Simulation summary

According to RPBE at r²SCAN's lattice, S on Si's site in 4H-SiC [P63mc] (4H polytype, charge -2, C1 symmetry) has an average distance between the defect S atom and 2 neighboring C atoms of 1.896 Å.